First-principles data

With DFT-r2SCAN, we obtain for YZrRuIr [P4mm] a second-order elastic constant C11 of 244 GPa, a second-order elastic constant C12 of 127 GPa, a second-order elastic constant C13 of 109 GPa, a second-order elastic constant C33 of 247 GPa, a second-order elastic constant C44 of 58.8 GPa and a second-order elastic constant C66 of 61.9 GPa.

With DFT-r2SCAN, we obtain for Ca3Al2As4 [C2/c] a second-order elastic constant C46 of -5.3 GPa.